Th$_3$RuAl$_5$ (space group P$\bar{6}$2m) by DFT (PBEsol) -> formation energy from the elements -0.46 eV per atom
Nb$_4$C$_2$SCl$_2$ (space group R3m), wavelength: 1240, thickness: 10 by r2SCAN+rVV10 -> smallest principal plasma frequency ħω_p 0.50 eV, energy width ΔE of the transparent range above the lowest plasmon resonance 0.00 eV, reflectance (1240 nm) 66 %, −ε$_1$/ε$_2$ at 1240 nm 0.31, CIELAB L* 81, a* value -10
K2Li2GeSe4 (space group C222) by HSE06 hybrid DFT -> theoretical min. direct gap 2.47 eV
KCuS (space group Pnma) by r2SCAN+rVV10 -> formation energy from the elements -0.82 eV per atom
K$_2$BaPt$_3$P$_3$ (space group P$\bar{6}$m2) by r2SCAN meta-GGA -> formation energy from the elements -0.80 eV per atom
Zr4PdAl (space group I422) by PET-OMat, harmonic (on a structure that the potential relaxed and DFT didn't) -> frequency of the softest zone-centre optic mode with a machine-learning interatomic potential (negative when imaginary) 88 cm^-1, highest zone-centre mode wavenumber from an ML force field neglecting LO/TO splitting 331 cm^-1, lowest vibrational wavenumber among modes that double the unit cell (machine-learned force field, negative when imaginary) 57 cm^-1, imaginary soft-mode frequency from an ML potential (most negative value, 0 if none) 0 cm^-1, highest phonon frequency from a machine-learned interatomic potential 331 cm^-1, mean phonon frequency ⟨ω⟩ (MLIP) 147 cm^-1
Rb$_4$Au$_3$ (space group I$\bar{4}$3d) by r2SCAN, from the optical spectrum -> ω$_p$,intra 1.80 eV
MoTcZn (space group P4/mmm), spin-unpolarized by r2SCAN meta-GGA -> formation energy from the elements -0.01 eV per atom